- Ru(0001) with one fcc-bound H atom per top-layer Ru atom, C atom (in a molecule with no bond to the surface; bonded to 2 C and S) of intact adsorbed PhSH, at a coverage of 0.99/nm²: r2SCAN+rVV10 bond length C-C 1.40 Å, bond length C-S 1.76 Å, height above the adsorbate-free surface's top heavy atom 3.7 Å
- titanium monoaluminide in P4/mmm, #123, L1₀ lattice, pulled along [110], remaining stresses relaxed: DFT-r2SCAN (remark: past the first instability in r2SCAN) true tensile stress (at 7.5% tensile strain) 8.74 GPa, true tensile stress (at 10% tensile strain) 10.0 GPa, true tensile stress (at 12.5% tensile strain) 10.8 GPa, true tensile stress (at 13.9% tensile strain) 10.9 GPa, true tensile stress (at 15% tensile strain) 10.9 GPa, true tensile stress (at 15.6% tensile strain) 10.7 GPa
- HfC in Fm-3m, La on Hf's site, rich limits set by the pure elements or spontaneous vacancies, ignoring other compounds: DFT-r2SCAN (remark: not checked against measurements) solution energy (Hf-rich, La from bulk La) 4.42 eV, solution energy (C-rich, La from bulk La) 2.97 eV
- copper dialuminide in I4/mcm, #140, randomly distributed substitutional Zr on Al sites, c = 11.9/100 per lattice site, or 18% relative to Al sites only, static ions, directional average: PBEsol + Kubo-Greenwood (remark: many defects may have changed form on relaxing) residual resistivity 112 μΩ cm, residual resistivity per defect concentration 9.4 μΩ cm per % of sites
- monoclinic hafnium(IV) oxide in P2₁/c, #14, Ba_Hf–Cuᵢ pair, charge -3, atom: Ba with 7 O at 2.39 to 2.63 Å and 1 Cu at 2.97 Å, part of the defect: PBEsol ΔSCF on r2SCAN geometries (remark: such values missed their lab check, which had only other elements) core-level Ba 3d binding-energy shift (relative to Ba on Hf's site at charge -2) -0.08 eV
- gaseous GaCl3(PMe3), name: trichloro(trimethylphosphine)gallium: binary-encounter-Bethe (BEB) theory on G0W0 levels//ωB97X-D3(BJ) (remark: not checked against measurements) electron energy at the peak of the ionization cross section 70 eV
- gaseous FeS, name: iron monosulfide: binary-encounter-Bethe (BEB) theory on G0W0 levels//ωB97X-D3(BJ) (remark: not checked against measurements) electron-impact ionization rate coefficient (Maxwellian electrons, kT = 2 eV) 8.1e-16 m³/s, electron-impact ionization rate coefficient (Maxwellian electrons, kT = 3 eV) 4.6e-15 m³/s, electron-impact ionization rate coefficient (Maxwellian electrons, kT = 5 eV) 2.2e-14 m³/s, electron-impact ionization rate coefficient (Maxwellian electrons, kT = 10 eV) 8.4e-14 m³/s
- cubic yttrium sesquioxide, Si_Y–Vac_Y pair, ground-state configuration in each charge state: DFT-HSE06 (remark: not checked against measurements) lowest principal value of the elastic dipole (positive if it expands the crystal) (charge -2, Fermi level at the valence band top) -7.8 eV, middle principal value of the elastic dipole (positive if it expands the crystal) (charge -2, Fermi level at the valence band top) -0.5 eV, highest principal value of the elastic dipole (positive if it expands the crystal) (charge -2, Fermi level at the valence band top) 1.3 eV
- gas-phase ligand exchange between SnCl₂ and Al(C₂H₅)₃ to form Sn(C₂H₅)Cl and Al(C₂H₅)₂Cl: ωB97M-V//ωB97X-D3(BJ) (remark: not checked against measurements) reaction enthalpy at 298 K -21.9 kJ/mol, Gibbs energy of reaction at 100 °C and 1 bar -26.2 kJ/mol, Gibbs energy of reaction at 200 °C and 1 bar -27.5 kJ/mol, Gibbs energy of reaction at 300 °C and 1 bar -28.9 kJ/mol, Gibbs energy of reaction at 400 °C and 1 bar -30.3 kJ/mol
- amorphous oxide of Ga and Zn in the atomic ratio 1:2, O atom (bonded to 2 Ga and 2 Zn; 4.00 Å from the defect) at an O vacancy holding one H (charge +1; as H on metal; the missing O was bonded to 1 Ga and 2 Zn; nearest metals Ga at 1.7 Å, Zn at 2.0 Å, Zn at 2.1 Å, Ga at 3.0 Å and Zn at 3.4 Å): DFT-r2SCAN (remark: such values missed their lab check; a learned potential made the glass) quadrupole coupling C_Q of ¹⁷O 3.70 MHz, field-gradient asymmetry η 0.43
- 4H-carborundum in P6₃mc, #186, Ag_Si center, 4H polytype, charge -2, spin 1/2, on the hexagonal site of Si, about C1 symmetry, nucleus: C with 3 Si at 1.81 to 1.84 Å and 1 Ag at 2.15 Å, with the most spin: DFT-HSE06 principal ¹³C hyperfine value (smallest in size) 10.3 MHz, principal ¹³C hyperfine value (middle in size) 10.5 MHz, principal ¹³C hyperfine value (largest in size) 101 MHz, core-polarization part of the isotropic ¹³C hyperfine coupling -35.0 MHz
- PtAl2 in Fm-3m, Ar migration by the interstitial mechanism, at rest Ar takes a site of Pt and pushes that atom out: PBEsol on rescaled r2SCAN geometries (remark: not checked against measurements; the lowest interstitial has a host atom off its site, which may take a high barrier to reach; in the undisturbed crystal it would dissolve less, bind to vacancies much more strongly and perhaps move faster; reaching this path from the most stable site may cost more) migration barrier for diffusion in three dimensions (without zero-point energy) 1.64 eV
- gaseous NbF3(OiPr), name: trifluoro(isopropoxo)niobium: ωB97M-V//ωB97X-D3(BJ) (remark: not checked against measurements) adiabatic electron affinity 1.25 eV
- reactant complex (RC) for the ligand-exchange reaction Ti(C₂H₅)₂F₂ + Zn(C₂H₅)₂ → Ti(C₂H₅)₃F + Zn(C₂H₅)F in the gas phase, calculated as a singlet: PBE0-D3(BJ)//ωB97X-D3(BJ) (remark: not checked against measurements) enthalpy at 298 K relative to the separated reactants -18.4 kJ/mol
- C_Si at the NiSi₂(111) (Si-terminated)/TaN(0001) (WC-type, Ta-terminated) coincidence interface, lowest-energy site, one solute atom per 0.88 nm², 7:12 surface unit cell match, twist angle 10.9°, TaN strain -1% and -1%: DFT-r2SCAN (remark: an idealized interface, with no sites tried inside the TaN) shortest C-Ni distance from the solute 2.13 Å, shortest C-Ta distance from the solute 2.15 Å, shortest C-Si distance from the solute 2.19 Å, Bader charge of the C solute -1.49 e, Voronoi volume of the C solute 11.6 Å³
- a shorted capacitor of wurtzite Zn0.67Mg0.33O (0001) between Au(111) electrodes, 8 cation planes thick, ordered alloy with zigzag chains of the rarer cation, fcc Au strained to fit the film, abrupt single-domain model, planes counted from the interface that the polarization points away from: r2SCAN+rVV10 (remark: not checked against measurements; an electrode reconstructed) density of states at the Fermi level in cation plane 1 0.0068 per eV per cation, density of states at the Fermi level in cation plane 2 0.00079 per eV per cation, density of states at the Fermi level in cation plane 3 5.5e-05 per eV per cation, density of states at the Fermi level in cation plane 4 6e-06 per eV per cation, density of states at the Fermi level in cation plane 5 1.2e-05 per eV per cation, density of states at the Fermi level in cation plane 6 0.00012 per eV per cation